Q: What does ωB97X-D3(BJ) give for the gas-phase reaction between ZnCl2 and SiF2 yielding the insertion product Zn(SiClF2)Cl?
A: The Hirshfeld charge on the Zn in the product is 0.45 e and the Hirshfeld charge on the Si in the product is 0.34 e.